formula  symmetry  case  theory  remark  result
HfZrO4  Pc  Al on Zr's site, polar orthorhombic phase, Hf and Zr in alternate (001) planes, charge 0, spin 1/2, about C1 symmetry, nucleus: Zr with 7 O at 2.04 to 2.29 Å, 3.68 Å from the atom with the most spin  PBEsol on HSE06 geometries  a lower, rearranged state exists  ⁹¹Zr nuclear quadrupole coupling constant (NQCC) -19.1 MHz; site spin magnetisation (Voronoi-cell integration) 0.000 electrons
baddeleyite (ZrO₂)  -  copper dopant on a zirconium site, charge +1, spin 1, about C1 symmetry, nucleus: Zr with 7 O at 2.04 to 2.36 Å, 2.36 Å from the atom with the most spin  HSE06 hybrid DFT  not checked against measurements; a lower, rearranged state exists  ⁹¹Zr nuclear quadrupole coupling constant (NQCC) -36.3 MHz; asymmetry parameter η 0.87